Calculated properties

Crystal; Space group; Theory; Cell parameter a [Å]; Unit-cell edge length c [Å]
Mg3Cd3SeTe5; P3m1; PBE; 4.577; 22.41